DFT results

[DFT (r2SCAN)] F-43m SiGe host with carbon incorporated at 1.56% of the germanium lattice positions (3.7×10²⁰ cm⁻³), atomically ordered alloy, neutral dopants on a regular lattice, r2SCAN cell of the dopant-free crystal, SOC off (remark: not checked against measurements): free carriers per dopant in the host bands = 0.00
[transition-state theory on r2SCAN+rVV10] a-SiO2 (4.1 OH/nm²), reaction [C2H3O2]* + Ru(dmpd)2 → dmpd* + [C2H3O2]Ru(dmpd) (Ru(dmpd)2 = bis(2,4-dimethylpentadienyl)ruthenium) at a full inhibitor layer of acetic acid (bound by AcOH + OH* → C2H3O2* + H2O; 3.4 per nm²), less one molecule per cell,, 1.45 nm² periodic slab, gas held at 10 Pa (remark: not checked against measurements; a higher saddle may lie on the way; a lower path may exist; from a constrained structure, not a true saddle; one patch of a glass that a learned potential made; the slab has a lower form; with estimated vibrations): log10 of the frequency factor for reaction of the adsorbed molecule in s⁻¹ at 250 °C = 13.5, log10 of the forward rate constant from the adsorbed state (s⁻¹) at 250 °C = -25.7
[transition-state theory on ωB97M-V//r2SCAN+rVV10 with a CCSD(T) cluster correction] β-Si3N4(0001) surface with 6.0 NH2/nm² and 6.0 NH/nm², reaction N-H* + GaMe3 → N-GaMe2* + CH4 (first ligand exchange), A = 1.50 nm² per surface cell (remark: r2SCAN+rVV10 missed its lab check on barriers): log₁₀ of the first-order rate constant for reaction from the adsorbed state, in s⁻¹, at 400 °C = 1.7
[DFT (r2SCAN)] amorphous phase of In-Ga-Zn-O with 10:1:1 cation stoichiometry, 11 O atoms (those within 4 Å of the defect) at interstitial H (charge -1; as H on metal; nearest metals Zn at 1.8 Å, In at 2.0 Å, In at 2.1 Å, Zn at 3.2 Å and In at 3.3 Å) (remark: not checked against measurements; a learned potential made the glass; usually not the lowest form at this charge; without the cell's charged background, about 0.2 eV higher per unit of positive charge): mean initial-state chemical shift in O 1s binding energy with respect to the same sites in the defect-free host = -0.05 eV
[B3LYP-D4/C-PCM] the aqueous cleavage of the Ta-O bond of TaO(OH)2-OTaO(OH)2 (a cluster model of Ta2O5) by H3PO4, 3 further explicit waters, etchant at 1 mol/L, a path on which the metal first binds the new group (remark: this method missed its lab check; the metal has fewer neighbors than in many solids, so may react far more easily than its film; the metal may hold too few waters; ωB97M-V's barriers on metals are below measured ones; forms with a further bridge, which can be much lower, were left out): free energy rise between the two structures that determine the ωB97M-V barrier (25 °C) = 52.9 kJ mol⁻¹
[a mean-field microkinetic model on optB88-vdW//rev-vdW-DF2 (worse than guessing on published processes)] thermal ALD of PtSi on Si-terminated PtSi(011) (b < a < c setting) using sequential Pt(PF3)4, SiH4 and H2 pulses, doses: 10 Pa for 2 s then 100 Pa for 10 s then 100 Pa for 10 s, with 5 s purges (remark: this model missed its lab check; growth from the precursor alone may be false; its growth probably isn't truly self-limited; saturation is unsure, as dense layers rebuild the surface): lower bound of the atomic layer deposition temperature window, scanned over 50–400 °C = 175 °C, T_max of the ALD window (temperature scan from 50 to 400 °C) = 250 °C
[DFT (r2SCAN)] hydrogen segregated at the Mo(110)∥Ru(0001) coincidence interface, Γ = 1/1.05 atoms/nm², 15:16 interface supercell, twisted by 24.7°, Ru lattice strained 3% and 0.9% (remark: not checked against measurements; an idealized interface, with no sites tried inside the Ru): E_seg^FS, interstitial solute from bulk Mo to the Mo fracture surface (negative = bound) = -1.39 eV
[rev-vdW-DF2] reaction Ru(acac)3* → Ru(CH3C(O)CHC(CH2)O)(acac)2* + H* on Ru(0001) precovered with 0.6 acac per nm², 1.59 nm² cell, acac: acetylacetonate (remark: this method missed its lab check on clean surfaces' barriers): activation energy from the adsorbed reactant = 0.16 eV, ΔETS relative to the clean surface (gas-phase reference for both) = 0.04 eV
[LDA on r2SCAN+rVV10 geometries] 180° ferroelectric domain wall lying in the (10-10) plane of wurtzite GaN, IDB* model of the zigzag inversion domain boundary, ε11 = ε22 = -4% (3 = polar axis) (remark: not checked against measurements): domain wall formation energy per unit area = 434.3 mJ/m², areal energy barrier for rigid domain-wall motion by one step = 818.4 mJ/m²
[r2SCAN+rVV10] clean (0001)-oriented α-Al2O3 slab, reaction Al* + 3 Hacac(g) → Al vacancy holding 3 H + Al(acac)3(g) at a top Al atom (originally bonded to 3 O), surface area of 1.37 nm² per cell (remark: this method missed its lab check on which materials etch): overall reaction energy per atom removed = -3.23 eV
[hybrid DFT (HSE06)] zincite (ZnO), phosphorus interstitial defect, Δμi = 0 for all elements, relative to the elemental phases (remark: a lower state may be missing; an unsure finite-size correction; the guest may have taken a host atom's site; not checked against measurements): formation energy (EF = Eg/2) = -0.49 eV, stable charge state q at midgap EF = 5 e, ΔEf(q = +5) with the Fermi energy at the VBM = -6.85 eV
[r2SCAN+rVV10] Zr2Al2O7 (amorphous), reaction Zr-O + H2O → Zr-OH + H-O of one molecule with one Zr-O bond, for cleavage of one 2.23 Å bond selected for a low transition-state energy, where the attacked Zr has 7 O neighbors and the departing O has 3 Zr neighbors, with angles of 87° and 146° to the bond at that O (remark: this method missed its lab check on reaction energies; a learned potential made the glass; other bonds change too; the search is unsure in glasses with a metal; the molecule falls apart with no barrier): energy of the product minus that of the free molecule plus the empty glass = -1.00 eV
[r2SCAN+rVV10] a free-standing (110) film of 5 cation layers cut from zinc blende (F-43m) AlN, indexed on a 4.4 × 4.4 × 4.4 Å cell, bare (remark: not checked against measurements): average nearest-neighbour bond length in cation plane 1 counted inwards from the surface (mean of upper and lower faces) = 1.801 Å, average nearest-neighbour bond length in cation plane 2 counted inwards from the surface (mean of upper and lower faces) = 1.885 Å, average nearest-neighbour bond length in cation plane 3 counted inwards from the surface (mean of upper and lower faces) = 1.900 Å
[optB88-vdW//rev-vdW-DF2] formation of cyclo[CCH(O)CHCHCHCH]* and H* from cyclo[CH(O)CHCHCHCHCH]* on the Mo(111) facet (remark: not checked against measurements): ΔrE for separately adsorbed species = -0.20 eV
[r2SCAN+rVV10//rev-vdW-DF2] RuSi (space group No. 221), (100) surface plane, outer planes as cut: Ru/Si/Ru/Si at depths of 0.0/1.5/2.9/4.4 Å (remark: not checked against measurements): workfunction = 4.34 eV
[r2SCAN+rVV10] Sc-doped tetragonal (P42/nmc) ZrO2 with Sc on 6.25% of cation sites and compensating vacancies on 1.56% of O sites, fully relaxed Zr30Sc2O63 supercell, one special quasi-random structure: cell volume divided by the number of cation sites = 33.38 Å^3